RPBE//rev-vdW-DF2 run on surface reaction Rh(acac)3(ads) → Rh(acac)2(ads) + acac(ads) on Rh(211) at an initial O coverage of 5.6 nm⁻², 1.78 nm² cell, acac: acetylacetonate (remark: any barrier to entering the layer is left out; DFT didn't follow the whole path) finished: transition-state energy referenced to the vapour-phase reactant = 2.41 eV